Simulation summary

Zr-Co-Ga compound ZrCoGa (P-62m, #189) by DFT-r2SCAN => shear modulus μ 73 GPa, modulus of elasticity 187 GPa
NaAgF4 (I4/mcm) by r2SCAN+rVV10 => shear modulus μ 25 GPa, modulus of elasticity 64 GPa
Ni-Ga compound Ni8Ga (I4/mmm, #139) by DFT-PBE => shear modulus μ 84 GPa, modulus of elasticity 220 GPa
GdNi2 (Fd-3m) by DFT-r2SCAN => shear modulus μ 48.6 GPa, modulus of elasticity 129 GPa
silver bismuth telluride (AgBiTe2) (P3m1, #156) by r2SCAN+rVV10 => shear modulus μ 14 GPa, modulus of elasticity 37 GPa
CLa2N2O2 (P-3m1, #164) by DFT-r2SCAN => shear modulus μ 20 GPa, modulus of elasticity 55 GPa
YIrPb (P-62m) by DFT-r2SCAN => shear modulus μ 44.8 GPa, modulus of elasticity 119 GPa
Cs2KYF6 (Fm-3m) by DFT-r2SCAN => shear modulus μ 17 GPa, modulus of elasticity 44 GPa
BCoO3 (R-3c, #167) by DFT-r2SCAN => shear modulus μ 161.8 GPa, modulus of elasticity 397 GPa
zirconium antimonide (ZrSb) (P6_3/mmc, #194) by DFT-r2SCAN => shear modulus μ 44 GPa, modulus of elasticity 114 GPa
zinc-blende CGe (F-43m, #216) by DFT-r2SCAN => shear modulus μ 162 GPa, modulus of elasticity 378 GPa
Ca3Al2N4 (C2/c) by DFT-r2SCAN => shear modulus μ 76 GPa, modulus of elasticity 188 GPa
As3GeNb4 (C2, #5) by DFT-r2SCAN => shear modulus μ 91 GPa, modulus of elasticity 230 GPa
thorium cobalt boride (ThCo2B6) (Immm, #71) by DFT-r2SCAN => shear modulus μ 163.8 GPa, modulus of elasticity 401 GPa
ThCu2Sn2 (P4/nmm) by DFT-r2SCAN => shear modulus μ 31 GPa, modulus of elasticity 84 GPa
CaC2-type C2Lu by DFT-r2SCAN => shear modulus μ 51 GPa, modulus of elasticity 135 GPa
Mo3CrCo2B4 (C2) by DFT-r2SCAN => shear modulus μ 192 GPa, modulus of elasticity 472 GPa
K2CdPb (Cmcm) by r2SCAN+rVV10 => shear modulus μ 9 GPa, modulus of elasticity 22 GPa
FeSSe (P2_1/c, #14) by DFT-r2SCAN => shear modulus μ 116 GPa, modulus of elasticity 272 GPa
nickel tungsten nitride (NiWN2) (P6_3/mmc, #194) by DFT-r2SCAN => shear modulus μ 160.7 GPa, modulus of elasticity 408 GPa
Y3RhTe4 (Cc) by r2SCAN+rVV10 => shear modulus μ 35 GPa, modulus of elasticity 89 GPa
ytterbium zirconium oxide (Yb2Zr3O8) (C2/m, #12) by DFT-r2SCAN => shear modulus μ 55 GPa, modulus of elasticity 144 GPa
La-Bi compound La2Bi (I4/mmm, #139) by DFT-r2SCAN => shear modulus μ 27 GPa, modulus of elasticity 69 GPa
half-Heusler CoSnTa by r2SCAN+rVV10 => shear modulus μ 98 GPa, modulus of elasticity 249 GPa
Na2(NO2)(NO3) (P1) by DFT-r2SCAN => shear modulus μ 8 GPa, modulus of elasticity 22 GPa
GdRe4GeSi (Amm2) by DFT-r2SCAN => shear modulus μ 100 GPa, modulus of elasticity 250 GPa
Gd-Ga compound GdGa3 (P6_3/mmc, #194) by DFT-r2SCAN => shear modulus μ 43.7 GPa, modulus of elasticity 110 GPa
ordered Zr0.5Ti0.5Co (Fm-3m, #225), no spin by DFT-r2SCAN => shear modulus μ 18 GPa, modulus of elasticity 53 GPa
sodium ruthenium antimonide (NaRuSb) (P4/nmm, #129), no spin by DFT-r2SCAN => shear modulus μ 27 GPa, modulus of elasticity 68 GPa
copper platinum chloride (Cu2PtCl6) (C2/m, #12) by r2SCAN+rVV10 => shear modulus μ 10 GPa, modulus of elasticity 25 GPa
LiLa2AuO6 (R-3) by DFT-r2SCAN => shear modulus μ 62 GPa, modulus of elasticity 158 GPa
LiTaCo2H6 (Pmmm), no spin by DFT-r2SCAN => shear modulus μ 58 GPa, modulus of elasticity 153 GPa